First-principles data

## monoclinic hafnia (space group P21/c, No. 14), Li(i)-Ca(Hf) associate, charge 0, spin 1/2, about C1 symmetry, nucleus: Hf with 7 O at 2.05 to 2.20 Å, 3.52 Å from the atom with the most spin
DD-PBE0 on HSE06 geometries results
remark: this charge is never the stable one; the isotropic part lacks core polarization
¹⁷⁷Hf Fermi contact hyperfine interaction: -8.83 MHz
dipolar ¹⁷⁷Hf hyperfine coupling constant T (A∥ = a_iso + 2T): 0.45 MHz